DFT results

TPSS run on ordered Li2VMo0.5W0.5O4 [P-1] finished: computed bandgap = 0.00 eV
EAM (force field) run on Cu3Al4 [C2/m], (100) surface, film thickness 13.1 Å finished: specific surface energy = 1.22 J m-2
HSEsol run on KYF2I2 [R3m] finished: computed largest spacing between adjacent energy levels near the Fermi level = 1.203 eV, computed highest occupied to lowest unoccupied eigenvalue gap = 1.203 eV
DFT-PBEsol run on cubic BaSnO3 [Pm-3m], Nb_Sn, 1 of 7 replaced finished: energy of substitution = -3.69 eV
DFT-PBEsol run on CoPtNi [P4/nmm], (100) surface, film thickness 6.6 Å finished: average nearest-neighbor distance ⟨dNN⟩ = 2.414 Å, slab thickness between the outermost nuclei = 5.204 Å, min. internuclear distance = 2.308 Å
MACE-MPA-0+D3(BJ) (machine-learned potential) run on Cu3In2AlO6 [C2/m], (100) surface, film thickness 7.1 Å finished: specific surface energy = 1.92 J m-2
DFT-PBE run on Ag, thin (0001)-oriented layer, approx. thickness 12 Å, Au instead of the outermost Ag (remark: doubtful) finished: work function Φ = 4.94 eV
DFT-PBEsol run on MgZn2O3 [Cm] finished: a-axis length = 11.78 Å, unit cell dimension b = 3.259 Å, lattice constant c = 7.644 Å
DFT-PBE run on MnNi2 [I4/mmm], (110) surface, 9.3 Å film finished: specific surface energy = 1.89 J m-2
DFT-PBEsol run on Cu6Zn [C2/m] finished: min. internuclear distance = 2.526 Å
DFT-PBEsol run on TaAl [R-3m] finished: average DOS within approximately ±0.2 eV of the Fermi level = 0.639 states/eV per atom, average Fermi velocity = 4.734 10⁵ m/s
r²SCAN+D3(BJ) run on GeSSe [P3m1], atomically thin sheet, 1-layer slab (remark: doubtful) finished: E_vac − E_CBM = 5.53 eV
DFT-r2SCAN run on Fe2CoNi [Pmmm], (110) surface, film thickness 4.0 Å finished: work function Φ = 4.89 eV
DFT-r2SCAN run on ordered Sn0.75Ge0.25O2 [I-42m] finished: cell volume per atom = 10.8 Å^3/atom
DFT-PBEsol run on ordered Zr0.5Ti0.5Si2 [P21/m], (010) surface, film thickness 3.6 Å (remark: doubtful: it includes the strain energy of another functional's geometry) finished: specific surface energy = 1.82 J m-2
DFT-r2SCAN run on ordered Ga0.4Al0.6As [Cm] finished: mh* (harmonic average over directions) = 0.197 mₑ